isolated slab with 8 metal-atom layers built from bulk P21/c ZrO2 in the (011) orientation, with 3 HCl taken up on each face per 38 Å² cell
functional: r2SCAN+rVV10
remark: not checked against measurements; sensitive to the arrangement of H
absolute vacuum-level difference between the two surfaces: 0.00 eV
ionization potential change ΔI compared with the bare slab (bulk valence band top to vacuum level, both faces averaged): 1.73 eV

isolated slab with 5 metal-atom layers built from bulk P21/c HfO2 in the (-111) orientation, with 3 HCl taken up on each face per 44 Å² cell
functional: LDA on r2SCAN+rVV10 geometries
remark: not checked against measurements; sensitive to the arrangement of H
absolute vacuum-level difference between the two surfaces: 0.00 eV

isolated slab with 6 metal-atom layers built from bulk P21/c Hf0.5Zr0.5O2 in the (010) orientation, Hf and Zr in alternate planes, with 1 × (O replaced by NH) on each face per 27 Å² cell
functional: HSE06 on r2SCAN+rVV10 geometries
remark: not checked against measurements; sensitive to the arrangement of H
absolute vacuum-level difference between the two surfaces: 0.01 eV
ionization potential change ΔI compared with the bare slab (bulk valence band top to vacuum level, both faces averaged): -1.15 eV